Calculated properties

| formula | system | theory | remark | isotropic ¹¹⁵In HFCC [MHz] | ¹¹⁵In A-tensor principal value (smallest by absolute value) [MHz] | intermediate-magnitude principal value of the ¹¹⁵In hyperfine tensor [MHz] | principal value of A(¹¹⁵In) with the largest magnitude [MHz] |
|---|---|---|---|---|---|---|---|
| amorphous phase of In-Ga-Zn-O with 1:1:2 cation stoichiometry | In atom (neighbours O at 2.11, 2.16, 2.20, 2.25, 2.25 and 2.26 Å; nearest metal Zn at 3.03 Å; 4.66 Å from the defect) at an O vacancy (charge +1; the missing O was bonded to 1 In, 1 Ga and 2 Zn; nearest metals Ga at 1.7 Å, Zn at 2.2 Å, In at 2.4 Å, Zn at 2.9 Å and Ga at 3.2 Å) | LAK on r2SCAN geometries | not checked against measurements; a learned potential made the glass; the isotropic part lacks core polarization; this form is never the stable one in HSE06 | 40.4 | 36.6 | 37.0 | 47.7 |
| non-crystalline InGaZnO$_4$ formed by cooling at 270 kelvin per picosecond | In atom (neighbours O at 2.08, 2.12, 2.21, 2.24, 2.28 and 2.31 Å; nearest metal In at 3.17 Å; 5.89 Å from the defect) at an O vacancy holding one H (charge 0; as H on metal; the missing O was bonded to 1 In, 1 Ga and 2 Zn; nearest metals Ga at 1.8 Å, Zn at 2.1 Å, In at 2.4 Å, Zn at 2.6 Å and Ga at 2.6 Å) | DFT (r2SCAN) | not checked against measurements; a learned potential made the glass; this method's Ga and In couplings were 30 to 70% too small in two measured radicals; the isotropic part lacks core polarization; this form is never the stable one in HSE06 | 55.6 | 53.9 | 54.3 | 58.5 |